DFT results

| crystal | symmetry | case | theory | result |
|---|---|---|---|---|
| modified spinel magnesium orthosilicate | - | at 600 kelvin | r2SCAN | lattice thermal conductivity 9.7 W/(m K); isotopically pure lattice thermal conductivity 9.7 W/(m K); lattice thermal conductivity in 100 nm grains 7.1 W/(m K); lattice thermal diffusivity 2.5 mm²/s; isochoric heat capacity 3.81 MJ/(m³ K); heat capacity weighted anharmonic linewidth percent of frequency 1.9 |
| tetragonal Hf2TiPt4Sb4 | No. 121 | at 300 kelvin | r2SCAN | lattice thermal conductivity 10 W/(m K); isotopically pure lattice thermal conductivity 10 W/(m K); lattice thermal conductivity in 100 nm grains 4.8 W/(m K); lattice thermal diffusivity 5.8 mm²/s; isochoric heat capacity 1.77 MJ/(m³ K); heat capacity weighted anharmonic linewidth percent of frequency 0.45 |
| briartite (Cu2FeGeS4) | - | at 600 kelvin | r2SCAN | lattice thermal conductivity (a) 4.2 W/(m K); lattice thermal conductivity (b) 4.2 W/(m K); lattice thermal conductivity (c) 4.0 W/(m K) |
| La2YScO6 | P21/c | at 300 K | r2SCAN | lattice thermal conductivity 2.7 W/(m K); isotopically pure lattice thermal conductivity 2.7 W/(m K); lattice thermal conductivity in 100 nm grains 2.0 W/(m K); lattice thermal diffusivity 1.1 mm²/s; isochoric heat capacity 2.40 MJ/(m³ K); heat capacity weighted anharmonic linewidth percent of frequency 3.5 |
| tetragonal K3Ni2F7 | No. 139 | at 300 kelvin | r²SCAN+U | lattice thermal conductivity (a) 3.3 W/(m K); lattice thermal conductivity (b) 3.3 W/(m K); lattice thermal conductivity (c) 1.6 W/(m K) |
| tetragonal NdZnAsO | No. 129 | at 600 kelvin | r2SCAN | lattice thermal conductivity (a) 3.8 W/(m K); lattice thermal conductivity (b) 3.8 W/(m K); lattice thermal conductivity (c) 1.4 W/(m K) |
| orthorhombic HoSeF | No. 62 | at 300 kelvin | r2SCAN | lattice thermal conductivity 4.4 W/(m K); isotopically pure lattice thermal conductivity 4.4 W/(m K); lattice thermal conductivity in 100 nm grains 3.2 W/(m K); lattice thermal diffusivity 2.4 mm²/s; isochoric heat capacity 1.82 MJ/(m³ K); heat capacity weighted anharmonic linewidth percent of frequency 2.5 |
| monoclinic potassium tetratitanate | No. 12 | at 300 kelvin | r2SCAN | lattice thermal conductivity 2.5 W/(m K); isotopically pure lattice thermal conductivity 2.5 W/(m K); lattice thermal conductivity in 100 nm grains 2.2 W/(m K); lattice thermal diffusivity 1.1 mm²/s; isochoric heat capacity 2.38 MJ/(m³ K); heat capacity weighted anharmonic linewidth percent of frequency 2.9 |
| FePSe | P21/c | at 600 K | r2SCAN | lattice thermal conductivity (a) 14 W/(m K); lattice thermal conductivity (b) 15 W/(m K); lattice thermal conductivity (c) 16 W/(m K) |
| triclinic Gd3AuO6 | No. 2 | at 600 kelvin | r2SCAN | lattice thermal conductivity (a) 3.4 W/(m K); lattice thermal conductivity (b) 3.7 W/(m K); lattice thermal conductivity (c) 2.7 W/(m K) |
| tetragonal BaSr2CoO5 | No. 140 | at 300 kelvin | r²SCAN+U | lattice thermal conductivity (a) 2.0 W/(m K); lattice thermal conductivity (b) 2.0 W/(m K); lattice thermal conductivity (c) 2.1 W/(m K) |
| rhombohedral Sc6TeO12 | No. 148 | at 600 kelvin | r2SCAN | lattice thermal conductivity (a) 3.8 W/(m K); lattice thermal conductivity (b) 3.8 W/(m K); lattice thermal conductivity (c) 4.6 W/(m K) |
| hexagonal Mn3CrO8 | No. 186 | at 300 kelvin | r²SCAN+U | lattice thermal conductivity (a) 22 W/(m K); lattice thermal conductivity (b) 22 W/(m K); lattice thermal conductivity (c) 20 W/(m K) |
| alpha-zinc thioaluminate | - | at 300 kelvin | r2SCAN | lattice thermal conductivity 12 W/(m K); isotopically pure lattice thermal conductivity 12 W/(m K); lattice thermal conductivity in 100 nm grains 5.9 W/(m K); lattice thermal diffusivity 5.9 mm²/s; isochoric heat capacity 2.00 MJ/(m³ K); heat capacity weighted anharmonic linewidth percent of frequency 1.4 |
| triclinic BaCoP2O7 | No. 2 | at 300 kelvin | r²SCAN+U | lattice thermal conductivity (a) 2.7 W/(m K); lattice thermal conductivity (b) 1.2 W/(m K); lattice thermal conductivity (c) 1.8 W/(m K) |
| orthorhombic KMnBr3 | No. 62 | at 300 kelvin | r²SCAN+U+rVV10 | lattice thermal conductivity (a) 0.64 W/(m K); lattice thermal conductivity (b) 1.4 W/(m K); lattice thermal conductivity (c) 0.56 W/(m K) |
| cubic In7GaP8 | No. 216 | at 600 kelvin | r²SCAN+rVV10 | lattice thermal conductivity 17 W/(m K); isotopically pure lattice thermal conductivity 17 W/(m K); lattice thermal conductivity in 100 nm grains 6.5 W/(m K); lattice thermal diffusivity 10 mm²/s; isochoric heat capacity 1.63 MJ/(m³ K); heat capacity weighted anharmonic linewidth percent of frequency 0.87 |
| monoclinic SrCaLaSbO6 | No. 7 | at 300 kelvin | r2SCAN | lattice thermal conductivity (a) 3.4 W/(m K); lattice thermal conductivity (b) 3.0 W/(m K); lattice thermal conductivity (c) 3.5 W/(m K) |
| trigonal KGaPH | No. 156 | at 600 kelvin | r2SCAN | lattice thermal conductivity 2.2 W/(m K); isotopically pure lattice thermal conductivity 2.2 W/(m K); lattice thermal conductivity in 100 nm grains 1.9 W/(m K); lattice thermal diffusivity 1.2 mm²/s; isochoric heat capacity 1.85 MJ/(m³ K); heat capacity weighted anharmonic linewidth percent of frequency 5.8 |
| angelellite (Fe4O3(AsO4)2) | - | at 600 kelvin | r²SCAN+U | lattice thermal conductivity 3.4 W/(m K); isotopically pure lattice thermal conductivity 3.4 W/(m K); lattice thermal conductivity in 100 nm grains 2.8 W/(m K); lattice thermal diffusivity 1.0 mm²/s; isochoric heat capacity 3.36 MJ/(m³ K); heat capacity weighted anharmonic linewidth percent of frequency 4.7 |
| orthorhombic lithium antimonate | No. 52 | at 300 kelvin | r2SCAN | lattice thermal conductivity 5.1 W/(m K); isotopically pure lattice thermal conductivity 5.2 W/(m K); lattice thermal conductivity in 100 nm grains 3.7 W/(m K); lattice thermal diffusivity 1.8 mm²/s; isochoric heat capacity 2.79 MJ/(m³ K); heat capacity weighted anharmonic linewidth percent of frequency 3.6 |
| orthorhombic antiperovskite Ca3AsN | - | at 300 kelvin | r2SCAN | lattice thermal conductivity 2.4 W/(m K); isotopically pure lattice thermal conductivity 2.4 W/(m K); lattice thermal conductivity in 100 nm grains 2.1 W/(m K); lattice thermal diffusivity 1.3 mm²/s; isochoric heat capacity 1.75 MJ/(m³ K); heat capacity weighted anharmonic linewidth percent of frequency 2.8 |
| Ba2MgBi2 | Cmc21 | at 600 K | r²SCAN+rVV10 | lattice thermal conductivity 0.74 W/(m K); isotopically pure lattice thermal conductivity 0.75 W/(m K); lattice thermal conductivity in 100 nm grains 0.61 W/(m K); lattice thermal diffusivity 0.72 mm²/s; isochoric heat capacity 1.03 MJ/(m³ K); heat capacity weighted anharmonic linewidth percent of frequency 3.8 |
| CaP | P-62m | at 600 K | r2SCAN | lattice thermal conductivity 4.2 W/(m K); isotopically pure lattice thermal conductivity 4.2 W/(m K); lattice thermal conductivity in 100 nm grains 3.3 W/(m K); lattice thermal diffusivity 2.5 mm²/s; isochoric heat capacity 1.68 MJ/(m³ K); heat capacity weighted anharmonic linewidth percent of frequency 2.6 |